Computed values

Crystal  Space group  System  Method  Remark  Result  measured
SrAl4S7  C2/c  +2% uniaxial strain along [010]  r2SCAN meta-GGA  -  calculated electronic band gap 3.34 eV  -
K2PbI4  C2/m  -  HSE06 hybrid DFT  -  calculated Eg (direct) 3.349 eV  -
Cd3Mg2SeTe4  I-4m2  at 4 GPa  PET-OMAD-S (machine-learned potential)  -  mean atomic volume 29.7 Å^3/atom  -
H5NCl2  Imm2  at 4 GPa  rVV10  without LO-TO splitting  highest Γ-point phonon frequency 3175 1/cm  -
Ba2GeO4 (dibarium germanate)  Pnma  -  r2SCAN meta-GGA  -  mean atomic volume 16.9 Å^3/atom  -
Mg4RhCu  I422  -  DFT (PBEsol)  -  minimum optical phonon frequency ω_min at the Γ point (imaginary modes negative) 105.8 1/cm  -
Pb3Sn3S4Se2  P3m1  +2% uniaxial strain along [0001], other dimensions held  r2SCAN meta-GGA  -  total energy per atom referenced to zero strain 1.601 meV/atom; σ (uniaxial, tension positive) 0.805 GPa  -
PtS6F2  C2/m  on the lattice of NiS6F2  r2SCAN+rVV10  -  minimum optical phonon frequency ω_min at the Γ point (imaginary modes negative) 68.58 1/cm  -
CaGeF4  Amm2  -  LDA+SOC  doubtful  hole effective mass mh* harmonically averaged over directions 3.144 m_e  -
AgGeSeS2  C2/m  -  optB88-vdW  doubtful: it includes the strain energy of another functional's geometry  ΔEf -0.22 eV per atom  -
LiTaRuSn  F-43m  -  r2SCAN meta-GGA  -  orientation-averaged phonon thermal conductivity at 300 K 18.45 W/(m·K); directionally averaged lattice thermal conductivity at 300 K without isotope scattering 19.64 W/(m·K)  -
ordered Ta0.75Nb0.25W0.5Mo0.5  Pmm2  -  HISS+SOC  -  DOS within ~0.2 eV of EF 0.623 states/eV per atom  -
PbTiO3  P21/m  +3% biaxial strain in the (100) plane, other dimensions held  DFT (PBEsol)  -  minimum optical phonon frequency ω_min at the Γ point (imaginary modes negative) 36.29 1/cm; ⟨ε∞⟩ 5.207; isotropically averaged refractive index n(λ → ∞) 2.282  unstrained PbTiO3 (P4mm): electronic permittivity 7 (300 K), refractive index 2.668 (ceramic, at 633 nm)
Pt3Si2  Cmcm  -  DFT (PBEsol)  -  compression modulus 222 GPa  -
Hf4AgCu  P4/mmm  -  HSE06 hybrid DFT  -  ΔEf -0.12 eV per atom  -
SrNi2As2  I4/mmm  +3% biaxial strain in the (100) plane, other dimensions held  optB88-vdW  -  minimum optical phonon frequency ω_min at the Γ point (imaginary modes negative) -84.88 1/cm  -